Simulation summary

## Ca4In4AsP3 [No. 6]
PET-OMAD-S (machine-learned potential) results
bulk modulus: 47 GPa

## V11Co [No. 71]
MEAM (force field) results
bulk modulus: 158 GPa